| compound | symmetry | case | theory | remark | result |
|---|---|---|---|---|---|
| β-Si3N4(0001) with respective NH2 and NH surface densities of 6.0 and 6.0 nm⁻² | - | reaction N-H* + W(NtBu)2(NMe2)2 → N-W(NtBu)(NHtBu)(NMe2)2* (addition across a double bond), 1.50 nm² cell | transition-state theory on r2SCAN+rVV10 | not checked against measurements | log10(kf/s⁻¹) at 100 °C starting from the adsorbed pre-reaction complex -10.2; log10(kf/s⁻¹) at 200 °C starting from the adsorbed pre-reaction complex -5.3; log10(kf/s⁻¹) at 300 °C starting from the adsorbed pre-reaction complex -2.1; log10(kf/s⁻¹) at 400 °C starting from the adsorbed pre-reaction complex 0.1 |
| the reaction cyclo[C(C)CHCHCHCH]* → CHCHCHCHCC* on Rh(100) | - | - | harmonic transition-state theory on optB88-vdW//rev-vdW-DF2 | the same calculation in rev-vdW-DF2 missed its lab check on barriers | log10 of the forward rate constant in s⁻¹ at 200 °C 4.6; log10 of the forward rate constant in s⁻¹ at 300 °C 6.1; log10 of the forward rate constant in s⁻¹ at 400 °C 7.1; log₁₀ of the backward rate constant kb (s⁻¹) at 300 °C 6.9 |
| gas-phase reaction of RuCl4 with HN(CH3)2 to form Ru(N(CH3)2)Cl3 by proton transfer and HCl elimination | - | - | CCSD(T)//ωB97X-D3(BJ) | the same calculation in ωB97M-V missed its lab check on transition metals' reaction enthalpies; a ground state's spin is unsure | ΔH of reaction at 298 K -61.6 kJ/mol |
| monoclinic HfO2 | P21/c | F on O's site next to Nb on Hf's site, charge +1, spin 1/2, on the O site with 3 Hf at a mean 2.08 Å, about C1 symmetry, nucleus: Hf with 7 O at 2.04 to 2.25 Å, 3.56 Å from the atom with the most spin | hybrid DFT (HSE06) | - | Voronoi spin population of the atom 0.003 electrons; d-orbital spin population in the atom's PAW sphere 0.003 electrons |
| hydroxylated rutile SnO2(110) with 4.7 terminal OH and 4.7 bridging OH per nm² | - | reaction O-H* + SnBr4 → O-SnBr3* + HBr (first ligand exchange), 1.29 nm² cell | r2SCAN+rVV10 | sensitive to the slab's thickness | zero-point energy correction to the activation energy from the adsorbed state -0.13 eV; ZPE correction to the apparent activation barrier, measured from the separated reactants -0.10 eV; zero-point vibrational energy (ZPVE) correction to the adsorption energy of the reactant before it reacts 0.02 eV; ZPE(separated products) − ZPE(separated reactants) -0.14 eV |
| amorphous In-Ga oxide (In:Ga = 1:2) | - | Ga atom (bonded to 5 O; 2.98 Å from the defect) at interstitial H (charge +1; as a hydroxyl; nearest metals Ga at 2.4 Å, Ga at 2.5 Å, In at 2.5 Å, Ga at 2.6 Å and In at 2.8 Å) | DFT (r2SCAN) | such values missed their lab check; a learned potential made the glass | ⁷¹Ga NMR quadrupolar coupling parameter C_Q 25.4 MHz; EFG asymmetry parameter η 0.71 |
| a-InZnO (In:Zn = 1:3) | - | O atom (bonded to 2 In and 2 Zn; 3.27 Å from the defect) at an O vacancy with one H 4.1 Å away (charge -1; as H on metal; the missing O was bonded to 1 In and 3 Zn; the metals nearest to the vacant site are In at 1.4 Å, Zn at 1.8 Å, Zn at 2.1 Å, Zn at 2.7 Å and Zn at 3.3 Å) | DFT (r2SCAN) | not checked against measurements; a learned potential made the glass; it may ionize in a larger cell; metals trap two of the electrons, and in HSE06 such forms are almost never as stable as charge +1; without the cell's charged background, about 0.2 eV higher per unit of positive charge; with the core hole its sign may differ | initial-state O 1s core-level shift (CLS) from the mean O binding energy in the defect-free film -0.21 eV; initial-state O 1s core-level binding energy shift relative to the same atom in the defect-free structure -0.25 eV |
| interstitial hydrogen near the interface between amorphous La2O3 and the underlying amorphous SiO2 | - | 1.6 Å into the amorphous La2O3 from interface 2, bonded to 1 La + 1 O at charge +1, bonded to 3 La at charge -1 | DFT (r2SCAN) | one site in one model; the same calculation in HSE06 missed its lab check | ε(+1/-1) − E_VBM, a-La2O3 2.46 eV |
| NbSi2 | P6222 | interstitial C, under 1 bar each of CH4 and H2, if no compound forms | DFT (r2SCAN) | not checked against measurements | log10 of the carbon solubility (atoms per host atom) at 100 °C -45.1; log10 of the carbon solubility (atoms per host atom) at 400 °C -22.8; log10 of the carbon solubility (atoms per host atom) at 800 °C -12.1 |
| gas-phase adduct of Mo(C6H6)(CO)2 with CH3CH2I preceding oxidative addition to form Mo(C2H5)(C6H6)I(CO)2 | - | singlet | ωB97X-D3(BJ) | - | distance between the C and I atoms whose bond is broken in the reaction 2.13 Å; Mayer bond order of the C–I bond broken in the reaction 0.99; r_Mo–C (bond formed during the reaction) 3.90 Å; Mayer bond order (MBO) of the Mo–C bond created during the reaction 0.00; r_Mo–I (bond formed during the reaction) 2.74 Å; Mayer bond order (MBO) of the Mo–I bond created during the reaction 0.59 |
| AlAs | F-43m | in tension along [221], other stresses relaxed | RPBE | - | σ_true (tension, ε = 1%) 1.10 GPa; σ_true (tension, ε = 2.5%) 2.69 GPa; σ_true (tension, ε = 5%) 5.15 GPa; σ_true (tension, ε = 7.5%) 7.31 GPa; σ_true (tension, ε = 10%) 9.14 GPa; σ_true (tension, ε = 12.5%) 10.6 GPa |
| AsH3 adsorbed on fluorinated bixbyite Y2O3(111), with 3.1 bridging F per nm² | - | coverage 0.52 per nm², intact | r2SCAN+rVV10 | - | adsorbate net charge from Bader analysis 0.03 e; ΔE_vac on adsorption -0.13 eV |
| wurtzite gallium mononitride | P63mc | (H_i + P_N) complex, net spin 1 μB at charge 0 and 0 μB at charge -1, in a metastable form at charge 0 | DD-r2SCAN + one-dimensional multiphonon theory with HSE06 coupling | one charge is never the lowest (negative U); such values missed their lab check badly, and real capture can be far faster | direct nonradiative multiphonon electron capture cross section at T = 300 K, initial charge state 0 2.2e-15 cm² |
| (11-20) surface of 4H-SiC with H adsorbed on the remaining sites | - | reaction GeH4(g) → GeH3* + H* (dissociative adsorption; GeH3 goes to the C atom and H to the Si atom) at two bonded surface atoms (bare Si and bare C), 1.07 nm² cell | RPBE//r2SCAN+rVV10 | not checked against measurements | adsorption energy prior to reaction (negative values indicate binding) 0.13 eV; reaction energy relative to the separated reactants -1.59 eV; ΔE_rxn relative to the separated reactants, best site found -2.26 eV |
| bilayer of PtSSe (Se-Pt-S from the bottom) on PtSSe (S-Pt-Se from the bottom) sliding from AbC AcB to AbC BaC stacking | - | sites lettered from the bottom, anions in capitals | DFT (LDA) | not checked against measurements; the LDA lacks long-range dispersion | interlayer adhesion energy 14.64 meV/Å² |
| clean rutile TiO2 (110) surface | - | ordered monolayer of the thiol C11H25NS (R-SH → RS* + H*, R = 11-aminoundecyl, H* on a surface anion) | r2SCAN+rVV10 on rev-vdW-DF2 geometries | this kind of calculation missed its lab check; sensitive to the slab's thickness; at one density or more, not every molecule is bonded to the surface; at one density or more, protons moved, so the layer isn't quite the equation's product | SAM packing density with the lowest energy per adsorbate (2.61 vs 3.49 vs 5.23) 2.61 molecules/nm² |